Computed values

Sn_Ru substitution at the Σ3 (111)[1-10] STGB in CsCl-type RuAl, solute concentration per unit boundary area: 1.62 nm⁻² by RPBE (remark: not checked against measurements; the solute's site lies off the boundary plane) => E_seg at the most stable site vs. the same site type in bulk RuAl (negative if bound) -0.11 eV